Calculated properties

low quartz (SiO₂), O monovacancy complexed with C substituting for Si (V_O–C_Si), charge -1, spin 1/2, about C1 symmetry, nucleus: Si with 3 O at 1.61 to 1.65 Å and 1 C at 1.87 Å, 1.87 Å from the atom with the most spin by r²SCAN on HSE06 geometries (remark: the isotropic part lacks core polarization) → ²⁹Si Fermi contact term 71.7 MHz, axial component b of the ²⁹Si hyperfine tensor (A∥ = a + 2b) -5.76 MHz
loss of one H atom from adsorbed CH₃C(O)₂CHC(CH₃)O to the Mo(110) surface, leaving CH₃C(O)₂CHC(CH₂)O* and H* by r²SCAN+rVV10//rev-vdW-DF2 (remark: not checked against measurements) → reaction energy with each species adsorbed separately -0.61 eV
reaction of H₂O with Si(SiH₃)₂(OSiH₃)₂ in water to give Si(OH)(SiH₃)(OSiH₃)₂ and SiH₄, undissociated molecules at 1 mol/L in pure water, no explicit solvent by DLPNO-CCSD(T)/CBS//B3LYP-D4 plus ωB97M-V/SMD solvation (remark: checked against only a few measurements) → ΔG_rxn at 25 °C -123.1 kJ mol⁻¹
a free-standing (101) film of 8 cation layers cut from polar orthorhombic (Pca21) HfO2, polar axis c, in-plane lattice relaxed, with areas as cut, bare, faces named by its polarization as cut by one-shot HSE06 on r²SCAN+rVV10 orbitals and geometries (remark: not checked against measurements) → bulk energy difference ΔE, parent phase minus monoclinic (P21/c) phase 71.9 meV per cation
gas-phase reaction W(CO)5(NMe3) → W(CO)4(NMe3) + CO by a collision-limit estimate on PBE0-D3(BJ) (remark: not checked against measurements) → log10 k_∞ (s⁻¹), upper bound, 200 °C -0.4, log10 k_∞ (s⁻¹), upper bound, 300 °C 3.1, log10 k_∞ (s⁻¹), upper bound, 400 °C 5.5
HCOOH adsorbed on Si(100)-(2×1) with one NH₂ and one H per dimer, all NH₂ on the same side of the row, coverage 0.85 per nm², intact by rev-vdW-DF2//r²SCAN+rVV10 (remark: not checked against measurements; at best metastable, as a reacted form is lower in r2SCAN+rVV10) → E_slab+ads − E_slab − E_ads,free -0.65 eV
gas-phase EI fragmentation Ge(O)H₂ + e⁻ → [GeH₂]⁺ (ion–neutral complex) + O + 2e⁻ by PBE0-D3(BJ)//ωB97X-D3(BJ) (remark: not checked against measurements) → thermochemical threshold at 0 K 13.24 eV
clean W(110), reaction [C5H14NSi]* + Mo(NtBu)2(NMe2)2 → NMe2* + [C5H14NSi]Mo(NtBu)2(NMe2)* (Mo(NtBu)2(NMe2)2 = bis(tert-butylimido)bis(dimethylamido)molybdenum) at a full inhibitor layer of (dimethylamino)trimethylsilane (bound by SiMe3(NMe2) → SiC5H14N* + ½ H2; 2.0 per nm²), 1.48 nm² cell by r²SCAN+rVV10 → shorter reacting Mo-N distance at the transition state 2.71 angstrom, longer of the two Mo-N distances involved in the reaction at the transition state 4.07 angstrom, N–W distance between the reacting atoms in the transition state 2.30 angstrom
Cl on O's site in amorphous In2O3 by HSE06 hybrid DFT (remark: a learned potential made the glass; not checked against measurements; the sites that gave a value needn't be typical) → standard deviation over sites of the reaction energy for filling the O vacancy from ½Cl₂ (charge 0 when empty, +1 when filled, Fermi level at the CBM) 0.32 eV, standard deviation over sites of the reaction energy for filling the O vacancy from ½Cl₂ (charge +2 when empty, +1 when filled, Fermi level at the CBM) 0.26 eV
3C-SiC (space group F4̄3m, cubic), La hopping between interstitial positions, path: the lowest for long-range travel, charge +3 by HSE06 hybrid DFT (remark: not checked against measurements) → lowest principal value of the migration dipole tensor, P_saddle − ⟨P_ground⟩ with the ground state averaged over its orientations (positive when it dilates the lattice) -17.1 eV, intermediate principal component of the activation elastic dipole, saddle point minus orientation-averaged ground state (positive if it expands the crystal) 7.5 eV, largest eigenvalue of ΔP_ij = P_ij(saddle) − ⟨P_ij(ground state)⟩ averaged over orientations (positive for lattice expansion) 11.3 eV
amorphous indium gallium zinc oxide with an atomic ratio of In:Ga:Zn = 2:1:1, In atom (neighbours O at 2.14, 2.17, 2.22, 2.26 and 2.31 Å; H at 1.97 Å; nearest metal Zn at 3.02 Å; 1.97 Å from the defect) at an O vacancy holding one H (charge +1; as H on metal; the missing O was bonded to 2 In, 1 Ga and 1 Zn; nearest metals In at 2.1 Å, Zn at 2.2 Å, In at 2.2 Å, Ga at 2.5 Å and Zn at 3.0 Å) by r2SCAN meta-GGA (remark: such values missed their lab check, which had only other elements; a learned potential made the glass) → ¹¹⁵In C_Q 148 MHz, EFG asymmetry parameter η 0.88
AlCl4 adsorbed on Al-terminated θ-CuAl2(001) by r²SCAN+rVV10//rev-vdW-DF2 (remark: the same calculation in rev-vdW-DF2 missed its lab check; some starts fell apart, so it may be short-lived) → formation energy referenced to solid Al and gas-phase HCl and H₂ -6.67 eV
C-doped antipolar orthorhombic Pbca Hf₀.₅Zr₀.₅O₂ with 6.25% of the cation sites occupied by C, stress-free, one quasi-random Hf15Zr15C2O64 cell by r²SCAN+rVV10 (remark: not checked against measurements) → energy above the polar orthorhombic phase (Pca2_1) -8.9 meV per formula unit
unsupported (110) nanosheet of 16 cation layers taken from cubic rock-salt GaN (Fm-3m), bare by r²SCAN+rVV10 (remark: not checked against measurements) → mean bond length of surface nitrogen with 3 cation neighbours 1.86 angstrom, average q_Bader of surface N bound to 3 cations -1.49 e
amorphous InGaZnO₄ with 6.9 OH/nm², reaction O-H* + O-W(NtBu)2(NMe2)* → (O)2W(NtBu)2* + HNMe2 (later ligand exchange; following O-H* + W(NtBu)2(NMe2)2 → O-W(NtBu)2(NMe2)* + HNMe2; the grafted W is bonded to one O and one OH of the surface), 1.16 nm² cell by transition-state theory on HSE06-D3(BJ)//r²SCAN+rVV10 (remark: r2SCAN+rVV10 missed its lab check on barriers; one patch of a glass that a learned potential made) → log10 k (k in s⁻¹) at 100 °C -1.2, log10 k (k in s⁻¹) at 200 °C 1.8, log10 k (k in s⁻¹) at 300 °C 3.7, log10 k (k in s⁻¹) at 400 °C 5.0
second transition state in the aqueous cleavage of the Ge-O bond of Ge(OH)3-OSiH3 (a cluster model of SiGe's oxide) by F⁻, 3 further explicit waters, etchant at 1 mol/L, associative path; at this point: Ge-O breaks by B3LYP-D4/C-PCM → interatomic distance r(Ge-O) for the bond to the departing group 2.774 angstrom, modulus of the imaginary frequency ω_i 89 1/cm